Calculated properties

Within DFT-r2SCAN, tetragonal Pb6(BP4O16)(PO4) [No. 81] is found to have a Vzz(B) of -0.078 ×10²¹ V/m², a (Vxx − Vyy)/Vzz at the B site of 0.00, a size of the B NMR quadrupolar coupling CQ of 0.077 MHz and a highest-frequency B NQR line of 0.038 MHz.
Within r2SCAN+U, triclinic Li2AgNpCl8 [No. 2] is found to have a μ_Ag of -0.38 μ_B and a μ_Np of 2.85 μ_B.
orthorhombic Fr2MnTiS4 [No. 70] was studied in r2SCAN+rVV10, where its size of the S NMR quadrupolar coupling CQ equals 3.62 MHz and its highest-frequency S NQR line equals 1.82 MHz.
Within DFT-r2SCAN, ScCu6In6 [Immm] is found to have a wavelength of the reflectance dip of 650 nm and a reflectance R(λ_dip) of 58 %.
Within DFT-r2SCAN, cubic Mg3Ru2 [No. 213] is found to have a CIELAB lightness of 81, a colour parameter a* of -1, a yellowness (b*) of -1 and a C*ab of 1.
Ba5GaIr2O11 [Pnma] was studied in DFT-r2SCAN, where its shortest Ga–O distance equals 1.80 Å, its shortest Ir–O distance equals 1.92 Å and its shortest Ba–O distance equals 2.50 Å.
monoclinic Ba3Ga2Si4 [No. 12] was studied in DFT-r2SCAN, where its Si 3p electron count per atom (filled states) equals 3.3 and its occupied Si 3p band center relative to the Fermi level equals -3.27 eV.
Within DFT-HSE06, tetragonal Sr2YbCu2O4Cl2 [No. 139] is found to have a calculated bandgap of 0.00 eV.
Within DFT-r2SCAN, orthorhombic Y2CoNiGa4 [No. 38] is found to have a magnetization M of 0.00 μ_B/atom.
Within DFT-r2SCAN, rhombohedral Na6AmO6 [No. 148] is found to have a Vzz(Na) of -1.78 ×10²¹ V/m², a (Vxx − Vyy)/Vzz at the Na site of 0.71, a size of the Na NMR quadrupolar coupling CQ of 4.48 MHz, a highest-frequency Na NQR line of 2.42 MHz, a Vzz(O) of 5.53 ×10²¹ V/m² and a (Vxx − Vyy)/Vzz at the O site of 0.56.
Within r2SCAN+rVV10, cubic Cs2AgGdBr6 [No. 225] is found to have a volume per atom of 35.2 Å^3/atom.
hexagonal Nb3ZnC2 [No. 194] was studied in DFT-r2SCAN, where its (ρλ)_max (worst transport axis) equals 32.4 ×10⁻¹⁶ Ω m².
Within r2SCAN+rVV10, triclinic C18H11BrCl2N2O [No. 2] is found to have a mean C Bader volume of 10.1 Å3, a mean H Bader volume of 6.0 Å3, a mean O Bader volume of 14.3 Å3, a mean N Bader volume of 19.5 Å3, a mean Br Bader volume of 34.8 Å3 and a mean Cl Bader volume of 29.9 Å3.
Ba3Cu2Al2F16 [P21] was studied in r2SCAN+U, where its magnetization M equals 0.00 μ_B/atom.
Within DFT-r2SCAN, tetragonal FeIrAl2 [No. 123] is found to have a mean Fe Bader volume of 17.3 Å3, a mean Ir Bader volume of 23.5 Å3 and a mean Al Bader volume of 5.8 Å3.
Within DFT-r2SCAN, orthorhombic Pu2P3N7 [No. 18] is found to have a magnetization of 0.81 T.
Within r2SCAN+U, cubic Ba2YFeO6 [No. 225] is found to have a largest sphere-integrated spin magnetic moment of 2.74 μ_B.
orthorhombic CsNa2TeCl [No. 63] was studied in r2SCAN+rVV10, where its me*[001] equals 0.25 mₑ, its electron effective mass along [100] equals 0.29 mₑ and its electron effective mass along the b axis equals 0.40 mₑ.
Within r2SCAN+rVV10, orthorhombic Rb2NaInP2 [No. 72] is found to have an average QTAIM charge of Rb of 0.74 e, an average QTAIM charge of Na of 0.80 e, an average QTAIM charge of In of 0.77 e and an average QTAIM charge of P of -1.52 e.
monoclinic Pd5Te [No. 12] was studied in DFT-r2SCAN, where its Drude plasma frequency equals 4.45 eV, its rms electron group velocity at EF equals 4.25 ×10⁵ m/s, its product of resistivity and mean free path equals 12.0 ×10⁻¹⁶ Ω m², its lowest free-carrier plasma energy equals 3.67 eV, its Drude plasma energy (maximum over directions) equals 5.04 eV and its resistivity scaling figure of merit ρλ for the best axis equals 10.7 ×10⁻¹⁶ Ω m².
Within r2SCAN+rVV10, cubic Fr2AgSbCl6 [No. 225] is found to have an average QTAIM charge of Fr of 0.89 e, an average QTAIM charge of Ag of 0.65 e, an average QTAIM charge of Sb of 1.66 e and an average QTAIM charge of Cl of -0.68 e.
Within DFT-r2SCAN, Ti [P6/mmm] is found to have a PDOS(EF) of titanium 3d orbitals per eV per atom of Ti of 0.64.
La4ScTe5 [I4/mmm] was studied in r2SCAN+rVV10, where its ε2^inter(0.5 eV) equals 55, its ε2^inter(0.75 eV) equals 14, its ε2^inter(1 eV) equals 6.8, its ε2^inter(1.25 eV) equals 4.3, its ε2^inter(1.5 eV) equals 3.5 and its ε2^inter(2 eV) equals 3.2.
tetragonal YIrGaAl4 [No. 123] was studied in DFT-r2SCAN, where its wavelength of the reflectance dip equals 410 nm and its reflectance R(λ_dip) equals 44 %.
RaUSi2O8 [Cmcm] was studied in DFT-r2SCAN, where its hole eff. mass (a direction) equals 3.7 mₑ, its hole effective mass along c equals 16 mₑ and its effective hole mass parallel to b equals 26 mₑ.
monoclinic LiMoO2 [No. 12] was studied in r2SCAN+U, where its first-order pressure coefficient of the electronic gap equals -23.4 meV/GPa, its calculated change in band gap per unit volumetric strain equals 2.37 eV, its calculated direct-gap volume deformation potential aV equals 2.42 eV, its volume scaling exponent of the magnetic moment equals 0.51 and its hydrostatic bulk modulus equals 101 GPa.
Within r2SCAN shifted to the HSE06 gap + spin-orbit coupling, hexagonal KBaBi [No. 194] is found to have a calculated E_onset − Eg of 0.61 eV, a lowest photon energy with direct absorption coefficient α_dir ≥ 10 μm⁻¹ of 1.49 eV, a direct-transition absorption coefficient α(589 nm) of 26 per μm and a η_max of an ideal 0.5 μm thick solar cell (direct transitions only) of 1.7 %.
monoclinic Cu3Se2F2 [No. 14] was studied in DFT-r2SCAN, where its g(EF) equals 0.14 per eV per atom.
Within DFT-r2SCAN, diamond cubic Si is found to have a Si 3p electron count per atom (filled states) of 2.8 and a Si 3p-band center vs. VBM (occupied states) of -3.65 eV.
Within r2SCAN+rVV10, C16H20CoO10 [P-1] is found to have a heat of formation of -0.52 eV per atom.
Within DFT-r2SCAN, DyAuGe [P63mc] is found to have a real permittivity ε′ at 633 nm of 24 and an ε2 at 633 nm of 35.
orthorhombic Li2CeSe2S [No. 65] was studied in DFT-r2SCAN, where its calculated direct band gap equals 0.86 eV.